A dilute Mo impurity in ordered Hf₀.₅Zr₁.₅N (P3̄m1) was studied in DFT-r2SCAN, where its heat of solution of Mo equals 1.40 eV, its heat of solution of Mo at saturation equals 1.59 eV and its change of volume by one atom of Mo equals -5.0 Å³.
A dilute Mo impurity in Ti₃C (Immm) was studied in DFT-r2SCAN, where its heat of solution of Mo equals 0.47 eV, its heat of solution of Mo at saturation equals 0.73 eV and its change of volume by one atom of Mo equals -2.5 Å³.
Within DFT-r2SCAN, a dilute Mo impurity in Hf₆C₅N (C2/m) is found to have a heat of solution of Mo of 0.48 eV, a heat of solution of Mo at saturation of 0.81 eV and a change of volume by one atom of Mo of -4.5 Å³.
A dilute Mo impurity in Ti₃ScN₄ (Cmmm) was studied in DFT-r2SCAN, where its heat of solution of Mo equals 0.10 eV, its heat of solution of Mo at saturation equals 0.17 eV and its change of volume by one atom of Mo equals 0.9 Å³.
Within DFT-r2SCAN, a dilute Mo impurity in W₃Ti (Fm3̄m) is found to have a heat of solution of Mo of -0.30 eV, a heat of solution of Mo at saturation of -0.04 eV and a change of volume by one atom of Mo of -0.1 Å³.
Within DFT-r2SCAN, a dilute Mo impurity in ordered Hf₁.₅Zr₀.₅N (C2/m) is found to have a heat of solution of Mo of 1.27 eV, a heat of solution of Mo at saturation of 1.45 eV and a change of volume by one atom of Mo of -7.5 Å³.
A dilute Mo impurity in AuTa₅ (Cmmm) was studied in DFT-r2SCAN, where its heat of solution of Mo equals -0.87 eV, its heat of solution of Mo at saturation equals -0.42 eV and its change of volume by one atom of Mo equals -1.3 Å³.
Within DFT-r2SCAN, a dilute Mo impurity in In₃Zr₇N₂ (Cmmm) is found to have a heat of solution of Mo of 0.09 eV, a heat of solution of Mo at saturation of 0.18 eV and a change of volume by one atom of Mo of -1.8 Å³.
A dilute Mo impurity in WC-type RuB was studied in DFT-r2SCAN, where its heat of solution of Mo equals 0.55 eV, its heat of solution of Mo at saturation equals 1.24 eV and its change of volume by one atom of Mo equals 2.4 Å³.
A dilute Mo impurity in TaZr₂C₂ (C2/c) was studied in DFT-r2SCAN, where its heat of solution of Mo equals 0.74 eV, its heat of solution of Mo at saturation equals 1.03 eV and its change of volume by one atom of Mo equals -1.9 Å³.
A dilute Mo solute in Ti4BN2 (Cmcm) was studied in DFT-r2SCAN, where its heat of solution of Mo equals 0.49 eV, its heat of solution of Mo at saturation equals 0.60 eV and its change of volume by one atom of Mo equals -1.0 Å³.